{"formula": "bare Si(100)-p(2×2) surface with asymmetric dimers", "case": "one impact of a neutral 50 eV Ar atom, incident along the normal, on a line that passes 1.79 Å from Si at the top and 0.84 Å from Si 1.4 Å below the top, slab at 0 K", "xc": "r²SCAN", "remark": "not checked against measurements; one trajectory, not a mean", "E_final − E_initial (relaxed slab + outgoing species at rest vs. untouched slab + free projectile) [eV]": 10.28}
{"formula": "uncovered (1̄11) face of HfO₂ in the monoclinic phase", "case": "one impact of a neutral 50 eV Ar atom, incident along the normal, on a line that passes 0.83 Å from O 1.0 Å below the top and 1.46 Å from Hf 1.5 Å below the top, slab at 0 K", "xc": "r²SCAN+rVV10 on r²SCAN geometries", "remark": "not checked against measurements; one trajectory, not a mean", "E_final − E_initial (relaxed slab + outgoing species at rest vs. untouched slab + free projectile) [eV]": 0.96}
{"formula": "rearranged form of amorphous SiO2 with F", "case": "one impact of a neutral 25 eV Ar atom, incident along the normal, aimed at a point 0.1 Å from the middle of the widest gap between the top atoms, on a line that passes 1.84 Å from F 0.5 Å below the top and 1.56 Å from O 1.2 Å below the top, slab at 0 K", "xc": "r²SCAN", "remark": "not checked against measurements; one trajectory, not a mean; a learned potential made the glass", "E_final − E_initial (relaxed slab + outgoing species at rest vs. untouched slab + free projectile) [eV]": 4.83}
{"formula": "initially bare Cu(111), after adding 9.1 Cl per nm²", "case": "one impact of a neutral 50 eV Ar atom, incident along the normal, aimed at a point 0.1 Å from the middle of the widest gap between the top atoms, on a line that passes 0.09 Å from Cu 0.5 Å below the top and 1.39 Å from Cu 2.5 Å below the top, slab at 0 K", "xc": "r²SCAN", "remark": "not checked against measurements; the pseudopotentials make the closest collision's repulsion too high; collision chains can meet their periodic images in this cell; one trajectory, not a mean", "E_final − E_initial (relaxed slab + outgoing species at rest vs. untouched slab + free projectile) [eV]": 4.07}